Simulation summary

TiVRu2 (Fm-3m); LDA; alloy formation enthalpy from the Pm-3m parent compounds VRu and TiRu 14.54 meV atom⁻¹